Simulation summary

Crystal  Case  Method  Remark  Result
an O vacancy near the interface of SiO2 on Si0.5Ge0.5(001) strained to Si  0.9 Å into the Si0.5Ge0.5 from interface 1, total charge +1, reaction: Si-H-Si → Si-Si + H on a nearby anion  HISS + transition-state theory with a kT/h prefactor  one path at one site in one model; not checked against measurements  log₁₀ of the forward reaction rate (s⁻¹) including zero-point energy at 125 °C -11.9; log₁₀ of the forward reaction rate (s⁻¹) including zero-point energy at 400 °C -1.5; decadic logarithm of the ZPVE-corrected rate constant of the reverse reaction in s⁻¹ at 125 °C 0.9; decadic logarithm of the ZPVE-corrected rate constant of the reverse reaction in s⁻¹ at 400 °C 6.0
a Si dangling bond (backed by three Si) near the interface of SiO2 on Si0.75Ge0.25(001) strained to Si  0.8 Å into the Si0.75Ge0.25 from interface 2, total charge 0, reaction: Si• + HF → Si-F + H  RPBE + transition-state theory with a kT/h prefactor  one path at one site in one model; the released atom ends up bonded, not free; not checked against measurements  log₁₀ of the forward reaction rate (s⁻¹) including zero-point energy at 125 °C 3.7; log₁₀ of the forward reaction rate (s⁻¹) including zero-point energy at 400 °C 7.7
regular Si-O bond near the interface of SiO2 on the polar faces of 4H-SiC  0.1 Å into the amorphous SiO2 from interface 1, the Si face, (0001), of 4H-SiC against SiO2, total charge 0, reaction: Si-O + H2 → Si-H + H-O  HISS + transition-state theory with a kT/h prefactor  one path at one site in one model; the reactants have a lower arrangement; not checked against measurements  log₁₀ of the forward reaction rate (s⁻¹) including zero-point energy at 125 °C -4.5; log₁₀ of the forward reaction rate (s⁻¹) including zero-point energy at 400 °C 2.9
Ge DB backed by three Ge atoms near the Ge(001)/GeO2 interface  0.9 Å into the Ge from interface 1, total charge 0, reaction: Ge-H + H2O → Ge-OH + H2  HISS + transition-state theory with a kT/h prefactor  one path at one site in one model; not checked against measurements  log₁₀ of the forward reaction rate (s⁻¹) including zero-point energy at 125 °C -9.5; log₁₀ of the forward reaction rate (s⁻¹) including zero-point energy at 400 °C -0.1
near-interface N dangling bond back-bonded to two Si and one Ga for Si3N4 on polar GaN faces  1.1 Å into the amorphous Si3N4 from interface 1, the Ga face, (0001), of GaN against Si3N4, total charge 0, reaction: N-H → bare N + H on a nearby anion  RPBE + transition-state theory with a kT/h prefactor  one path at one site in one model; not checked against measurements  log₁₀ of the forward reaction rate (s⁻¹) including zero-point energy at 125 °C -12.3; log₁₀ of the forward reaction rate (s⁻¹) including zero-point energy at 400 °C -1.7; decadic logarithm of the ZPVE-corrected rate constant of the reverse reaction in s⁻¹ at 125 °C -10.7; decadic logarithm of the ZPVE-corrected rate constant of the reverse reaction in s⁻¹ at 400 °C -0.8
trivalent Si center back-bonded to two Si atoms and one O atom near the interface of Si(001)/SiO2/HfO2  0.5 Å into the Si from interface 4, the lower (001) face of Si against SiO2, total charge 0, reaction: Si• + H2O → Si-OH + H  LC-ωPBE + transition-state theory with a kT/h prefactor  one path at one site in one model; the molecule starts bonded to another atom; the released atom ends up bonded, not free; not checked against measurements  log₁₀ of the forward reaction rate (s⁻¹) including zero-point energy at 125 °C -4.9; log₁₀ of the forward reaction rate (s⁻¹) including zero-point energy at 400 °C 2.6
a Ge dangling bond (backed by two Si and one Ge) near the interface of SiO2 on relaxed Si0.25Ge0.75(001)  1.4 Å into the Si0.25Ge0.75 from interface 1, total charge 0, reaction: Ge• + HF → Ge-F + H  RPBE + transition-state theory with a kT/h prefactor  one path at one site in one model; the released atom ends up bonded, not free; not checked against measurements  log₁₀ of the forward reaction rate (s⁻¹) including zero-point energy at 125 °C -3.3; log₁₀ of the forward reaction rate (s⁻¹) including zero-point energy at 400 °C 3.5
a regular O atom near the interface of amorphous HfO2 on amorphous InGa3Zn2O8  1.7 Å into the amorphous InGa3Zn2O8 from interface 2, total charge +1, reaction: O-H → H on another O, sought towards the channel's middle  r2SCAN + transition-state theory with a kT/h prefactor  one path at one site in one model; not checked against measurements  log₁₀ of the forward reaction rate (s⁻¹) including zero-point energy at 125 °C 8.6; log₁₀ of the forward reaction rate (s⁻¹) including zero-point energy at 400 °C 10.6; decadic logarithm of the ZPVE-corrected rate constant of the reverse reaction in s⁻¹ at 125 °C 0.7; decadic logarithm of the ZPVE-corrected rate constant of the reverse reaction in s⁻¹ at 400 °C 5.9